First-principles data

CoS₄Ta (P6̄m2, #187), at 0.5 gigapascals
functional: DFT-LDA
N(E) within ~0.2 eV of EF: 0.727 states/eV per atom